| Formula | Space group | System | Theory | Remark | Calculated band gap [eV] | observed |
|---|---|---|---|---|---|---|
| SiGe | #186 | - | PBE0 | - | 1.67 | Si0.5Ge0.5 (alloy, amorphous): optical gap 1.45 eV (film, hydrogenated a-Si,Ge:H, about 50 at.% Ge, glow discharge, Tauc plot) |
| MgNa2SnSe4 | C2/m | on the lattice of MgAg2SnSe4 | DFT (PBE) | - | 0.33 | - |
| SnSi7C8 | #160 | uniaxial [11-20] strain of +2%, laterally clamped | PBEsol+D3(BJ) | doubtful: the gap is so narrow that the bands may be crossed or inverted | 0.14 | - |
| W2SeTe3 | #156 | 3 GPa | HSE06@PBE | - | 0.88 | - |
| Cd5S3SeTe | #44 | - | HSE06+D3(BJ) | - | 1.40 | - |
| spinel CuTi2S4 | - | - | GFN1-xTB (tight binding) | - | 0.00 | band gap 0 eV (spinel, metallic, no gap) |
| CsTlF2 | #123 | with the lattice vectors of CsKF2 | HSEsol | - | 3.98 | - |
| Al6Sb5As | #6 | - | HSE06@PBE | - | 1.35 | - |